- LiCu3Cl4 (C2, No. 5): r²SCAN average volume per atom 19.3 Å³/atom
- Tl5SmTe4 (P-1, No. 2): HSE (remark: 4f levels left out) theoretical E_gap 0.95 eV